DFT results

| crystal | system | functional | remark | result |
|---|---|---|---|---|
| (101) surface of α-cristobalite SiO2 with a single-silanol density of 4.9 nm⁻² | O atom (in H3OSi; bonded to H and Si; accepting an H bond from O, donating an H bond to O) of the adsorbed product of the step O-SiH2I* + H2O → O-SiH2(OH)* + HI (earlier: SiH2I2 binds at O-H and loses I as HI), surface concentration Γ = 0.61 nm⁻² | PBEsol ΔSCF on r²SCAN+rVV10 geometries | its lab check passed, but had no case like this; the product may have lower forms | core-level O 1s binding energy (from the vacuum level of the adsorbate-free surface, calibrated to one measured line) 538.40 eV; core-level O 1s binding-energy shift (relative to the substrate's own line) 0.46 eV |
| monoclinic HfO2(-111) hydroxylated to 2.3 bridged and 2.3 terminal OH groups/nm² | O atom (bonded to C, and to Hf of the surface; O-C 1.18 Å, O-surface Hf 2.43 Å) of intact adsorbed CoCp(CO)2, surface concentration Γ = 0.76 nm⁻² | PBEsol ΔSCF on r²SCAN+rVV10 geometries | its lab check passed, but had no case like this; a bond of the surface opens; less sure, as electrons probably drifted into a level that the hole pulls down | core-level O 1s binding energy (from the vacuum level of the adsorbate-free surface, calibrated to one measured line) 538.10 eV; core-level O 1s binding-energy shift (relative to the substrate's own line) 2.75 eV |
| O-covered Ir(111) (0.25 ML, fcc sites, 2×2) | O atom (bonded to C, and to Ir of the surface) of intact adsorbed hexafluoroacetylacetone (enol), surface concentration Γ = 0.98 nm⁻² | r²SCAN ΔSCF on r²SCAN+rVV10 geometries | its lab check passed, but had no case like this; a bond of the surface opens | core-level O 1s binding energy (from the Fermi level, calibrated to one measured line) 531.32 eV |
| pristine surface of amorphous Al2O3 | surface O atom (bonded to H and 2 Al; donating an H bond to F; 0.2 Å below the adsorbate-free surface's top heavy atom) beside reacted HF (split into F (on Al) and H (on O)), surface concentration Γ = 0.90 nm⁻² | PBEsol ΔSCF on r²SCAN+rVV10 geometries | its lab check passed, but had no case like this; one small patch, and a learned potential made the glass; other products may be lower | core-level O 1s binding energy (from the vacuum level of the adsorbate-free surface, calibrated to one measured line) 538.15 eV; core-level O 1s binding-energy shift (relative to the substrate's own line) 1.26 eV |